Relaxed structures from a DFT study of In on Al's site near the interface of amorphous Al2O3 on amorphous InGaZn4O7

They can include metastable forms and reference structures, such as a clean host or a free molecule. Learned potentials proposed many of the starting structures, and made any amorphous part.

A periodic cell (Al51Ga11In12O155Zn44), relaxed in r2SCAN:
273
Lattice="11 0 0 0 11 0 0 0 25.5228" pbc="T T T"
O 2.155 0.317 0.03
Zn 3.538 4.381 0.045
Al 3.585 1.358 0.056
Zn 0.533 1.327 0.234
O 5.495 3.918 0.188
Zn 2.27 6.92 0.32
Al 10.665 4.577 0.35
O 8.639 7.717 0.403
Zn 5.047 8.626 0.438
Ga 6.535 0.551 0.595
Zn 10.581 7.903 0.552
In 7.538 5.801 0.691
O 3.161 8.799 0.81
O 6.759 9.762 0.846
Zn 8.597 2.307 1.43
O 2.975 5.589 1.451
O 6.005 7.155 1.459
O 3.956 1.864 1.711
O 10.398 1.555 1.856
O 7.748 4.011 2.076
O 10.833 4.469 2.141
O 6.857 1.427 2.176
O 0.832 7.584 2.152
In 5.669 3.227 2.315
In 7.692 8.419 2.26
Zn 4.431 6.513 2.411
Zn 1.335 5.695 2.596
Zn 2.31 8.88 2.656
O 8.682 6.628 2.777
Zn 10.712 10.904 2.856
O 9.505 9.392 3.009
O 1.662 10.677 3.046
Ga 3.036 0.945 3.064
Zn 0.327 2.784 3.174
O 4.85 4.888 3.369
Zn 10.421 7.669 3.583
O 3.77 7.907 3.639
In 8.926 4.792 3.701
O 2.156 2.439 3.799
O 6.924 9.587 3.767
O 4.402 10.98 3.825
Zn 6.316 0.617 3.881
O 5.436 2.508 4.43
O 1.931 5.453 4.463
Zn 5.194 8.987 4.478
O 10.204 3.359 4.727
In 3.408 3.838 4.714
Ga 8.649 10.029 4.667
O 10.288 0.175 4.843
Zn 5.721 5.768 4.882
O 0.904 8.364 4.864
Zn 2.582 7.287 5.096
O 9.945 6.28 5.152
O 7.536 4.996 5.314
Zn 1.004 10.305 5.3
O 7.667 0.464 5.394
O 6.364 7.39 5.612
Zn 4.317 0.599 5.689
In 0.378 4.818 5.793
O 8.933 8.644 5.85
Zn 9.444 1.594 5.945
Ga 8.137 6.858 5.954
O 4.634 4.67 6.133
O 2.469 0.278 6.168
In 6.449 3.25 6.211
O 5.006 9.783 6.248
In 10.765 7.937 6.643
O 1.854 3.582 6.671
O 3.282 7.715 6.835
Zn 6.629 10.805 6.93
Zn 1.543 1.652 7.045
O 5.415 1.473 7.067
O 8.22 2.496 7.162
Zn 5.394 8.16 7.268
O 0.818 9.529 7.42
Zn 2.925 9.621 7.362
O 0.608 6.163 7.473
O 10.73 1.496 7.61
O 8.744 6.889 7.777
Zn 4.689 5.125 8.012
O 6.253 4.042 8.241
Zn 2.38 6.808 8.242
O 6.755 9.593 8.422
Ga 1.991 3.846 8.535
Zn 4.254 1.198 8.595
Zn 9.73 2.88 8.56
O 5.601 6.761 8.563
Zn 0.082 10.838 8.631
Zn 7.017 2.354 8.8
O 2.583 2.13 8.902
Zn 7.307 5.629 8.876
O 3.871 10.313 8.936
Zn 10.25 5.732 8.961
O 3.124 5.13 9.157
In 8.354 8.513 9.187
O 0.406 4.007 9.419
O 8.803 4.477 9.357
O 9.541 10.148 9.678
O 5.714 1.394 9.943
O 2.369 7.739 9.867
O 8.58 2.047 10.077
Zn 5.7 10.229 10.073
O 10.435 7.165 10.255
O 1.177 10.976 10.257
O 7.529 7.077 10.449
Zn 5.525 7.287 10.414
In 2.853 9.618 10.69
Ga 8.579 0.374 10.811
In 2.153 1.705 10.984
Ga 8.434 3.687 11.111
Ga 1.079 7.275 11.058
Zn 3.469 5.115 11.23
O 6.611 3.914 11.342
O 4.771 8.852 11.259
O 7.212 10.321 11.311
Ga 5.423 2.483 11.386
Zn 0.415 4.41 11.376
Zn 10.798 9.996 11.411
O 3.72 3.194 11.533
Zn 8.987 6.951 11.747
O 3.494 0.323 11.812
O 9.615 4.951 11.842
O 1.702 5.779 12.045
O 4.936 6.144 11.953
O 1.198 8.822 12.047
O 9.779 0.427 12.19
O 0.729 2.672 12.152
O 9.406 8.653 12.647
Zn 6.476 5.316 12.76
O 8.458 2.651 12.873
Zn 4.731 7.848 12.984
Zn 7.744 9.578 13.011
O 5.648 1.621 13.116
Ga 10.187 1.994 13.124
Al 4.128 0.538 13.412
O 8.002 6.235 13.607
Zn 0.014 8.591 13.691
Zn 9.668 5.29 13.794
O 3.005 7.535 13.87
Zn 4.308 3.276 14.019
Al 2.002 6.075 14.01
Ga 7.112 2.432 14.099
Zn 1.58 2.695 14.133
O 6.336 8.317 14.098
O 2.725 4.436 14.211
O 0.22 6.674 14.22
O 3.202 1.671 14.286
O 6.18 4.078 14.313
O 4.226 9.984 14.321
O 0.218 1.253 14.4
O 10.529 3.732 14.373
O 7.207 10.63 14.588
O 1.24 9.629 14.829
Al 2.857 8.923 14.933
Al 7.569 7.315 14.963
Al 5.783 9.758 15.239
Al 0.373 0.007 15.541
O 7.797 1.89 15.744
O 9.04 7.835 15.822
O 9.716 10.429 15.929
Al 8.128 0.183 15.953
Al 5.889 4.772 16.036
O 4.35 5.702 15.988
O 1.823 6.007 15.979
Al 0.188 6.707 16.045
O 4.588 3.252 16.131
Al 10.753 3.779 16.092
Al 2.968 4.433 16.127
O 1.49 3.261 16.237
O 6.848 6.363 16.239
O 5.319 0.163 16.529
O 10.085 5.423 16.564
O 3.183 8.416 16.579
O 6.344 8.891 16.689
Al 9.735 8.973 16.938
O 7.379 4.145 16.953
O 0.899 0.535 17.054
Al 4.831 1.787 17.079
O 0.33 8.19 17.053
O 9.852 2.855 17.214
Al 3.502 6.493 17.385
Al 1.609 2.003 17.507
Al 7.96 2.537 17.506
Al 8.499 5.398 17.494
O 7.727 0.005 17.696
Al 6.405 7.465 17.8
Al 1.919 8.652 17.822
O 3.278 1.544 17.915
O 3.069 4.72 17.916
Al 6.064 10.246 17.954
O 6.16 2.325 18.187
O 5.012 6.55 18.419
O 7.766 6.614 18.578
O 2.423 7.196 18.613
O 9.475 9.426 18.636
O 2.21 10.042 18.823
O 1.087 2.939 18.904
O 9.133 4.563 19.039
O 8.785 1.898 19.067
Al 10.19 3.084 19.068
O 5.96 8.829 19.071
Al 8.932 0.136 19.203
Al 3.309 0.357 19.231
O 5.069 0.139 19.295
Al 2.494 4.18 19.471
Al 5.736 3.076 19.707
O 6.434 4.675 20.039
O 1.115 5.301 20.036
Al 9.994 8.453 20.003
O 3.936 3.088 20.104
Al 8.176 5.597 20.132
Al 5.163 5.909 20.058
O 0.722 8.407 20.098
O 10.655 0.264 20.267
Al 2.001 6.957 20.316
O 9.398 6.916 20.44
Al 1.162 10.142 20.401
O 7.739 10.816 20.514
O 3.539 5.558 20.622
Al 5.009 8.635 20.557
Al 6.084 0.321 20.816
O 2.426 0.43 20.77
O 10.517 3.074 20.905
O 3.279 8.334 20.974
O 5.911 2.043 21.145
O 5.794 7.14 21.166
Al 0.538 4.407 21.412
Al 10.711 1.482 21.637
O 9.487 9.147 21.555
O 5.263 9.992 21.643
Al 4.273 2.617 21.842
O 2.138 3.774 22.043
O 8.335 5.539 22.011
O 1.784 6.629 22.128
Al 9.009 7.311 22.136
Al 8.472 10.524 22.142
O 0.974 10.019 22.323
O 9.165 1.238 22.438
Al 3.248 5.319 22.498
Al 2.329 0.315 22.558
Al 2.942 8.067 22.741
O 3.942 1.143 22.759
O 4.694 4.072 22.819
O 7.558 7.961 22.845
O 1.033 1.6 22.916
O 6.865 0.236 23.042
O 10.749 4.818 22.968
O 4.166 6.801 23.144
Al 5.924 7.219 23.06
Al 8.913 4.585 23.343
O 10.385 7.494 23.282
O 7.516 3.366 23.448
Al 10.706 9.283 23.382
Al 5.029 10.56 23.378
O 3.215 9.865 23.499
Al 7.872 1.633 23.573
Al 0.777 6.351 23.659
Al 1.606 3.255 23.764
O 9.185 10.125 23.78
Al 6.013 4.235 24.014
O 2.252 5.087 24.094
O 5.583 8.844 24.092
O 6.53 5.903 24.205
O 1.913 7.863 24.213
In 7.708 9.023 24.609
O 2.984 2.733 24.757
Al 2.123 9.567 25.04
O 5.017 0.45 25.068
O 0.358 3.146 25.104
O 9.052 4.747 25.133
O 0.315 9.508 25.127
O 7.971 1.41 25.313
O 0.341 6.141 25.438

A periodic cell (Al51Ga11In12O155Zn44), relaxed in r2SCAN:
273
Lattice="11 0 0 0 11 0 0 0 25.5228" pbc="T T T"
Al 3.594 1.35 0.021
Zn 3.547 4.393 0.066
O 5.566 4.016 0.163
Zn 0.543 1.346 0.251
Zn 2.278 6.897 0.283
Al 10.623 4.599 0.359
Zn 5.021 8.629 0.43
Ga 6.564 0.515 0.591
In 7.331 5.669 0.569
O 8.611 7.535 0.551
Zn 10.577 7.897 0.606
O 3.134 8.781 0.797
O 6.779 9.721 0.842
Zn 8.59 2.33 1.417
O 5.965 7.122 1.436
O 2.942 5.589 1.458
O 3.968 1.876 1.674
O 10.392 1.601 1.845
O 7.754 4.08 2.073
O 6.865 1.44 2.155
O 10.746 4.536 2.168
O 0.769 7.592 2.216
In 5.671 3.222 2.328
In 7.64 8.378 2.308
Zn 4.389 6.522 2.434
Zn 1.308 5.725 2.635
Zn 2.281 8.891 2.659
Zn 10.739 10.926 2.84
O 9.473 9.469 2.926
O 1.668 10.712 2.88
Ga 3.028 0.961 3.029
Zn 0.322 2.788 3.18
O 4.845 4.887 3.346
O 8.502 6.863 3.454
O 3.74 7.925 3.636
In 8.973 4.807 3.703
Zn 10.403 7.792 3.691
O 6.887 9.641 3.748
O 4.371 0.003 3.825
O 2.162 2.458 3.769
Zn 6.287 0.635 3.876
O 5.449 2.519 4.406
O 1.956 5.441 4.475
Zn 5.193 8.972 4.483
Ga 8.643 10.084 4.605
O 10.22 3.33 4.734
In 3.428 3.827 4.713
O 10.302 0.2 4.819
Zn 5.739 5.744 4.87
O 0.902 8.375 4.922
Zn 2.568 7.291 5.113
O 10.064 6.198 5.243
O 7.541 4.952 5.279
O 7.675 0.503 5.369
Zn 0.892 10.275 5.469
Ga 8.172 6.919 5.641
O 6.34 7.399 5.56
Zn 4.276 0.564 5.695
O 9.006 8.661 5.713
In 0.433 4.757 5.834
Zn 9.463 1.619 5.93
O 4.652 4.664 6.127
O 2.44 0.229 6.205
In 6.475 3.24 6.2
O 5.027 9.787 6.243
O 1.913 3.544 6.691
In 10.728 7.839 6.711
O 3.298 7.718 6.842
Zn 6.637 10.838 6.908
O 5.391 1.484 7.032
Zn 1.581 1.631 7.111
O 8.23 2.469 7.177
Zn 5.424 8.159 7.242
Zn 2.921 9.597 7.391
O 0.683 6.102 7.537
O 0.763 9.481 7.458
O 10.747 1.483 7.612
O 8.798 6.964 7.676
Zn 4.727 5.129 8.005
O 6.298 4.06 8.217
Zn 2.426 6.802 8.263
O 6.775 9.64 8.412
O 5.642 6.772 8.539
Zn 4.277 1.193 8.591
Zn 9.751 2.87 8.562
Ga 2.025 3.851 8.556
Zn 0.071 10.832 8.654
Zn 7.039 2.378 8.811
Zn 7.379 5.669 8.762
O 2.613 2.129 8.928
O 3.881 10.314 8.939
Zn 10.304 5.714 8.988
In 8.373 8.524 9.111
O 3.176 5.12 9.172
O 8.832 4.493 9.329
O 0.443 3.968 9.453
O 9.534 10.15 9.701
O 5.73 1.411 9.932
O 2.416 7.732 9.888
O 8.605 2.063 10.085
Zn 5.726 10.232 10.071
O 10.479 7.159 10.261
O 1.189 10.973 10.263
O 7.572 7.099 10.402
Zn 5.573 7.285 10.401
In 2.877 9.621 10.697
Ga 8.585 0.389 10.829
In 2.16 1.705 10.997
Ga 8.447 3.706 11.097
Ga 1.115 7.274 11.07
Zn 3.498 5.118 11.234
O 4.801 8.849 11.248
O 6.625 3.915 11.336
Ga 5.44 2.48 11.388
Zn 0.439 4.406 11.401
Zn 10.804 9.99 11.415
O 7.193 10.386 11.352
O 3.74 3.197 11.571
Zn 9.007 6.969 11.717
O 3.511 0.327 11.814
O 9.631 4.957 11.832
O 4.965 6.152 11.943
O 1.727 5.777 12.058
O 1.215 8.825 12.055
O 9.799 0.434 12.195
O 0.745 2.668 12.179
O 9.414 8.658 12.648
Zn 6.492 5.312 12.758
O 8.461 2.657 12.874
Zn 4.742 7.85 12.973
Zn 7.749 9.582 13.011
O 5.654 1.624 13.122
Ga 10.188 2 13.136
Al 4.141 0.54 13.416
O 8.012 6.241 13.597
Zn 0.021 8.587 13.69
Zn 9.674 5.297 13.785
O 3.019 7.536 13.873
Zn 4.301 3.28 13.99
Al 2.013 6.077 14.017
Ga 7.117 2.435 14.1
Zn 1.582 2.682 14.147
O 6.343 8.318 14.096
O 2.718 4.432 14.224
O 0.23 6.672 14.227
O 3.207 1.665 14.293
O 6.178 4.079 14.31
O 4.232 9.984 14.319
O 0.203 1.262 14.428
O 10.52 3.737 14.378
O 7.21 10.631 14.593
O 1.242 9.631 14.829
Al 2.861 8.928 14.93
Al 7.574 7.313 14.957
Al 5.789 9.755 15.236
Al 0.367 0 15.549
O 7.791 1.891 15.749
O 9.041 7.827 15.829
O 9.711 10.425 15.938
Al 8.126 0.185 15.959
Al 5.884 4.769 16.03
O 4.347 5.698 15.984
O 1.834 6.02 15.994
O 4.581 3.249 16.127
Al 10.743 3.771 16.097
Al 2.973 4.42 16.127
Al 0.19 6.707 16.053
O 1.482 3.257 16.245
O 6.848 6.359 16.23
O 5.312 0.16 16.533
O 10.087 5.419 16.571
O 3.18 8.425 16.58
O 6.35 8.893 16.686
Al 9.727 8.969 16.946
O 7.371 4.141 16.956
O 0.898 0.519 17.064
Al 4.82 1.784 17.074
O 0.326 8.195 17.057
O 9.843 2.846 17.223
Al 3.475 6.496 17.365
Al 1.599 1.994 17.512
Al 7.946 2.532 17.512
Al 8.492 5.396 17.487
O 7.72 0.013 17.704
Al 6.391 7.462 17.787
Al 1.916 8.664 17.82
O 3.271 1.54 17.919
O 3.063 4.717 17.913
Al 6.058 10.249 17.955
O 6.144 2.322 18.189
O 4.991 6.557 18.404
O 7.746 6.605 18.571
O 2.401 7.196 18.605
O 9.465 9.43 18.644
O 2.211 10.042 18.839
O 1.075 2.931 18.911
O 9.127 4.564 19.04
O 8.768 1.898 19.083
Al 10.175 3.079 19.076
O 5.947 8.827 19.06
Al 8.919 0.136 19.216
Al 3.306 0.363 19.246
O 5.064 0.132 19.312
Al 2.477 4.177 19.459
Al 5.712 3.072 19.707
O 6.412 4.673 20.036
O 1.098 5.289 20.037
Al 5.142 5.911 20.037
Al 9.987 8.473 20.016
O 3.907 3.08 20.095
Al 8.162 5.6 20.118
O 0.712 8.409 20.114
O 10.657 0.257 20.271
Al 1.983 6.953 20.307
O 9.367 6.94 20.427
Al 1.164 10.141 20.413
Al 4.982 8.643 20.534
O 7.734 10.798 20.532
O 3.521 5.561 20.612
Al 6.081 0.317 20.841
O 2.426 0.428 20.794
O 10.5 3.058 20.92
O 3.256 8.335 20.962
O 5.877 2.041 21.145
O 5.774 7.147 21.142
Al 0.534 4.386 21.412
O 9.502 9.151 21.588
O 5.252 9.974 21.647
Al 10.705 1.462 21.652
Al 4.226 2.603 21.829
O 8.348 5.527 21.993
O 2.135 3.77 22.052
O 1.762 6.626 22.12
Al 9.001 7.296 22.128
Al 8.431 10.483 22.179
O 0.957 10.027 22.354
O 9.172 1.185 22.469
Al 3.229 5.327 22.484
Al 2.317 0.314 22.589
Al 2.919 8.073 22.727
O 3.929 1.143 22.787
O 4.665 4.067 22.783
O 7.55 7.964 22.828
O 1.024 1.613 22.934
O 6.837 0.249 23.014
O 10.753 4.803 22.972
Al 5.896 7.243 23.013
O 4.145 6.812 23.125
Al 8.921 4.562 23.317
O 10.354 7.477 23.297
O 7.508 3.353 23.399
Al 10.671 9.273 23.39
Al 5.034 10.537 23.384
O 3.218 9.842 23.495
Al 7.859 1.622 23.562
Al 0.76 6.351 23.658
Al 1.608 3.272 23.783
O 9.124 10.068 23.831
Al 6.001 4.223 23.921
O 2.252 5.104 24.096
O 6.506 5.897 24.097
O 5.599 8.825 24.097
O 1.886 7.862 24.197
In 7.739 8.864 24.677
O 3.017 2.761 24.755
Al 2.098 9.557 25.03
O 5.029 0.42 25.076
O 0.384 3.181 25.145
O 9.018 4.723 25.107
O 0.287 9.484 25.144
O 7.959 1.427 25.3
O 0.327 6.148 25.444
O 2.148 0.33 25.463

A periodic cell (Al51Ga11In12O155Zn44), relaxed in HSE06:
273
Lattice="11 0 0 0 11 0 0 0 25.5228" pbc="T T T"
O 2.164 0.313 0.003
Al 3.595 1.349 0.034
Zn 3.556 4.369 0.036
Zn 0.545 1.336 0.207
O 5.506 3.905 0.175
Al 10.689 4.588 0.321
Zn 2.296 6.914 0.273
O 8.655 7.732 0.39
Zn 5.065 8.633 0.413
Zn 10.602 7.909 0.53
Ga 6.548 0.55 0.57
In 7.577 5.819 0.695
O 3.17 8.794 0.776
O 6.782 9.764 0.814
Zn 8.61 2.297 1.411
O 2.997 5.603 1.423
O 6.023 7.164 1.438
O 3.967 1.854 1.689
O 10.419 1.554 1.84
O 6.864 1.423 2.148
O 7.771 4.01 2.061
O 10.87 4.477 2.102
O 0.832 7.59 2.149
In 7.705 8.427 2.233
In 5.701 3.23 2.292
Zn 4.447 6.524 2.392
Zn 1.357 5.706 2.566
Zn 2.322 8.887 2.62
O 8.653 6.611 2.739
Zn 10.721 10.907 2.851
Ga 3.048 0.956 3.047
O 9.508 9.39 2.998
O 1.678 10.685 3.03
Zn 0.338 2.808 3.151
O 4.863 4.89 3.338
Zn 10.429 7.68 3.577
O 3.777 7.917 3.625
In 8.92 4.8 3.693
O 6.934 9.588 3.732
O 4.406 0.019 3.843
O 2.182 2.456 3.783
Zn 6.316 0.65 3.879
O 5.509 2.547 4.391
O 1.946 5.457 4.448
Zn 5.223 8.979 4.465
Ga 8.64 10.019 4.648
O 10.216 3.397 4.695
In 3.429 3.858 4.661
O 10.276 0.17 4.831
Zn 5.741 5.736 4.872
O 0.9 8.365 4.877
O 9.947 6.285 5.122
Zn 2.587 7.308 5.085
O 7.553 4.997 5.316
Zn 0.98 10.299 5.302
O 7.667 0.443 5.392
O 6.356 7.375 5.597
Zn 4.264 0.53 5.718
In 0.39 4.832 5.763
O 8.93 8.631 5.822
Ga 8.128 6.857 5.938
Zn 9.42 1.555 5.968
O 4.625 4.649 6.109
O 2.421 0.254 6.205
In 6.44 3.232 6.207
O 5.024 9.76 6.234
In 10.746 7.922 6.627
O 1.812 3.589 6.687
O 3.253 7.719 6.847
Zn 6.605 10.808 6.926
O 5.374 1.47 7.04
Zn 1.522 1.667 7.055
O 8.194 2.48 7.165
Zn 5.352 8.138 7.25
O 0.764 9.497 7.445
Zn 2.844 9.603 7.417
O 0.579 6.159 7.455
O 10.708 1.477 7.62
O 8.733 6.906 7.763
Zn 4.681 5.125 7.993
O 6.247 4.048 8.215
Zn 2.342 6.801 8.251
O 6.748 9.627 8.443
Ga 1.97 3.847 8.543
Zn 4.24 1.199 8.596
Zn 9.714 2.868 8.572
O 5.598 6.759 8.559
Zn 0.056 10.824 8.65
Zn 7.006 2.38 8.82
O 2.562 2.134 8.911
Zn 7.306 5.632 8.86
O 3.844 10.316 8.941
Zn 10.245 5.728 8.976
O 3.115 5.127 9.139
In 8.322 8.52 9.154
O 0.394 4.012 9.434
O 8.788 4.474 9.364
O 9.513 10.127 9.692
O 5.696 1.408 9.943
O 2.365 7.747 9.87
O 8.568 2.046 10.091
Zn 5.697 10.245 10.095
O 10.462 7.132 10.285
O 1.175 10.966 10.263
O 7.538 7.1 10.434
Zn 5.53 7.285 10.415
In 2.85 9.618 10.698
Ga 8.575 0.372 10.822
In 2.148 1.692 10.987
Ga 8.429 3.683 11.124
Ga 1.101 7.267 11.079
Zn 3.476 5.104 11.241
O 4.763 8.851 11.253
Ga 5.411 2.473 11.401
O 6.61 3.894 11.366
Zn 0.409 4.407 11.398
Zn 10.788 9.97 11.407
O 7.192 10.368 11.353
O 3.711 3.182 11.516
Zn 8.992 6.96 11.738
O 3.484 0.32 11.824
O 9.604 4.941 11.856
O 4.945 6.145 11.954
O 1.714 5.772 12.06
O 1.205 8.818 12.054
O 9.794 0.427 12.176
O 0.732 2.66 12.154
O 9.415 8.656 12.656
Zn 6.474 5.306 12.78
O 8.469 2.64 12.894
Zn 4.73 7.854 12.985
Zn 7.752 9.583 13.023
O 5.637 1.628 13.135
Ga 10.195 1.978 13.122
Al 4.119 0.538 13.422
O 8 6.242 13.617
Zn 0.028 8.586 13.703
Zn 9.67 5.296 13.807
O 3.01 7.54 13.886
Al 2.017 6.075 14.032
Ga 7.118 2.424 14.113
Zn 1.573 2.702 14.145
Zn 4.312 3.259 14.066
O 6.339 8.326 14.104
O 2.737 4.438 14.23
O 0.237 6.676 14.24
O 3.192 1.668 14.288
O 6.187 4.068 14.332
O 4.227 9.99 14.337
O 0.205 1.258 14.418
O 10.555 3.748 14.385
O 7.215 10.633 14.606
O 1.245 9.64 14.844
Al 2.858 8.928 14.948
Al 7.564 7.321 14.972
Al 5.79 9.763 15.248
Al 0.377 0.015 15.557
O 7.802 1.886 15.761
O 9.027 7.845 15.834
O 9.723 10.434 15.945
Al 8.13 0.181 15.972
Al 5.896 4.771 16.048
O 4.355 5.692 16.001
O 1.837 6.006 15.995
Al 10.771 3.791 16.1
Al 2.977 4.433 16.143
Al 0.207 6.705 16.059
O 4.598 3.246 16.154
O 6.838 6.366 16.24
O 1.502 3.267 16.251
O 5.333 0.166 16.543
O 10.095 5.432 16.573
O 3.179 8.412 16.589
O 6.339 8.89 16.693
Al 9.738 8.972 16.942
O 7.392 4.152 16.955
O 0.907 0.55 17.062
Al 4.848 1.784 17.104
O 0.332 8.188 17.057
O 9.861 2.879 17.22
Al 3.504 6.491 17.389
Al 1.623 2.01 17.519
Al 7.976 2.549 17.509
Al 8.516 5.393 17.505
O 7.735 10.991 17.708
Al 6.409 7.461 17.797
Al 1.92 8.646 17.831
O 3.29 1.541 17.927
O 3.08 4.721 17.927
Al 6.075 10.242 17.96
O 6.178 2.333 18.198
O 5.013 6.558 18.423
O 7.768 6.606 18.573
O 2.422 7.189 18.613
O 9.492 9.429 18.639
O 2.217 10.039 18.821
O 1.099 2.946 18.911
O 9.139 4.563 19.048
O 8.806 1.892 19.053
Al 10.202 3.088 19.069
O 5.974 8.826 19.072
Al 8.943 0.134 19.201
Al 3.322 0.346 19.23
O 5.082 0.137 19.297
Al 2.508 4.184 19.48
Al 5.746 3.083 19.713
O 6.44 4.681 20.039
O 1.128 5.3 20.039
Al 10.008 8.463 20.005
O 3.951 3.096 20.11
Al 8.18 5.604 20.129
Al 5.17 5.914 20.056
O 0.734 8.41 20.096
O 10.664 0.262 20.265
Al 2.017 6.953 20.314
O 9.39 6.934 20.429
Al 1.171 10.145 20.397
O 7.753 10.821 20.512
O 3.551 5.559 20.622
Al 5.026 8.634 20.554
Al 6.1 0.325 20.82
O 2.437 0.427 20.762
O 10.53 3.072 20.903
O 3.297 8.327 20.964
O 5.921 2.047 21.143
O 5.804 7.139 21.164
Al 0.552 4.402 21.408
Al 10.728 1.479 21.63
O 9.503 9.153 21.558
O 5.275 9.993 21.634
Al 4.288 2.62 21.841
O 2.152 3.777 22.036
O 8.355 5.542 22
O 1.802 6.627 22.118
Al 9.019 7.311 22.126
Al 8.49 10.535 22.134
O 0.982 10.031 22.314
O 9.184 1.24 22.434
Al 2.341 0.317 22.547
Al 3.259 5.32 22.492
O 3.952 1.144 22.749
Al 2.963 8.064 22.724
O 4.707 4.071 22.822
O 7.572 7.951 22.84
O 1.049 1.604 22.901
O 6.875 0.248 23.015
O 10.761 4.824 22.956
O 4.181 6.799 23.139
Al 5.939 7.215 23.053
Al 8.925 4.597 23.337
O 10.398 7.496 23.262
O 7.537 3.374 23.442
Al 10.712 9.284 23.358
Al 5.039 10.558 23.363
O 3.228 9.864 23.478
Al 7.882 1.64 23.554
Al 0.788 6.355 23.636
Al 1.621 3.258 23.75
O 9.19 10.125 23.771
Al 6.032 4.239 24.012
O 2.267 5.09 24.083
O 5.602 8.846 24.07
O 6.547 5.904 24.208
O 1.922 7.87 24.181
In 7.724 9.015 24.589
O 2.984 2.727 24.752
O 5.028 0.445 25.05
Al 2.131 9.567 25.009
O 0.366 3.152 25.076
O 9.07 4.765 25.122
O 0.327 9.507 25.099
O 7.976 1.413 25.289
O 0.361 6.152 25.414
